DFT results

* KAu<sub>2</sub>PO<sub>4</sub> (space group I-42m, tetragonal): SevenNet-0 (machine-learned potential) ΔH<sub>f</sub> -1.23 eV/atom